Computed values

* high-temperature hexagonal BaAl2O4, S dopant on an O site (5-fold site), sublattice concentration 1/24: GGA-PBEsol substitution energy 3.4 eV
* Ag2Cu3 (P4/mmm), (110) surface, 7.9 Å film: GGA-PBEsol surface energy per unit area 1.4 J/m^2
* ZrTi2VSi8 (Amm2, #38), neutral vacant Si site (next to 4 Si, 2 Ti and 2 V), 36-atom simulation cell, with respect to the elemental phases: vdW-DF3-opt1 (remark: doubtful: it includes the strain energy of another functional's geometry) formation energy E_f 0.7 eV
* (100) MgScZr surface (I4mm, #107), thickness t = 8.0 Å: GGA-PBEsol vacuum work function 3.2 eV
* RuNi2Cu2 (R-3m), (10-11) surface, 4.4 Å film: r2SCAN+SOC vacuum work function 4.7 eV
* CaCl2, (101) surface slab, thickness of about 14 Å, with substitution of the outermost Cl by I: HISS calculated smallest direct gap 5.312 eV
* HfGe4SiN8 (R3m, #160), C dopant on a N site (next to 1 Si), sublattice concentration 1/32: HISS calculated largest spacing between adjacent energy levels near the Fermi level 2.291 eV, calculated HOMO-LUMO gap 2.291 eV, net spin magnetisation per cell 1 μ_B, largest on-site spin moment 0.518 μ_B
* Co5Ni3Cu2 (Pm, #6), neutral Ni-on-Cu antisite (next to 8 Co, 2 Cu and 2 Ni), 40-atom simulation cell, with respect to the elemental phases: GGA-PBEsol (remark: doubtful: it relaxed to a cell whose proportions differ from the given one's by over 8%) formation energy E_f -0.4 eV
* Mg5AgZn2 (Fmmm, #69), neutral vacant Ag site, 32-atom simulation cell, with respect to the elemental phases: GGA-PBEsol formation energy E_f 1.1 eV
* MgCN2 (P6_3/mmc, #194), Sb dopant on a Mg site, sublattice concentration 1/18: DD-RSH-CAM (remark: doubtful) calculated largest spacing between adjacent energy levels near the Fermi level 2.651 eV
* (101) TiNb2Si2 surface (P4/mbm, #127), thickness t = 9.2 Å: r2SCAN+SOC (remark: doubtful: it includes the strain energy of another functional's geometry) surface energy per unit area 2.8 J/m^2
* Y5P4Sb (R-3m), (11-20) surface, 8.0 Å film: r2SCAN+SOC average DOS within approximately ±0.2 eV of the Fermi level 0.120 states/eV per atom
* Sr2Ag4ZnAl3 (P-4m2, #115), Ge dopant on an Al site (4-fold site), sublattice concentration 1/12: HSE06 hybrid DFT average DOS within approximately ±0.4 eV of the Fermi level 0.433 states/eV per atom
* WTiSi2C4 (P3m1, #156): r2SCAN meta-GGA length of lattice vector a 3.158 Å, lattice parameter c 10.81 Å
* BaZrN2, (100) surface slab, ≈10-Å-thick layer: vdW-DF3-opt2 ionization potential (IP) 3.0 eV
* CaV2O5 (P2_1/m, #11): r2SCAN+D3(BJ)-ATM largest on-site spin moment 0.759 μ_B
* HfZrO4 (P4/nbm, #125): r2SCAN meta-GGA volume 11 Å3/atom
* cubic Laves phase NbCr2, In dopant on a Nb site, sublattice concentration 1/8: GAM average DOS within approximately ±0.4 eV of the Fermi level 0.965 states/eV per atom
* K2PdF3Cl (Amm2, #38), neutral vacant Cl site, 28-atom simulation cell: HSE06 hybrid DFT calculated HOMO-LUMO gap 2.570 eV, net spin magnetisation per cell 1 μ_B, largest on-site spin moment 0.699 μ_B
* ZnIr2Se4 (I4_1/amd, #141), Sb dopant on a Se site, sublattice concentration 1/16: DFT-LDA substitution energy 1.1 eV
* PtAgO2 (P2/m, #10): r2SCAN meta-GGA calculated energy gap 0.6 eV
* Rb2In2As2O (C2/m): r2SCAN+D3(BJ) (remark: doubtful) hole conductivity effective mass (directional harmonic mean) 0.480 m0
* Ca6Mg2N (Fm-3m, #225), neutral vacant Ca site, 36-atom simulation cell: rev-vdW-DF2 average DOS within approximately ±0.4 eV of the Fermi level 0.842 states/eV per atom
* ThPd2Ge2, (100) surface slab, thickness of about 8 Å, with substitution of the outermost Ge by Ga: GGA-PBEsol vacuum work function 4.1 eV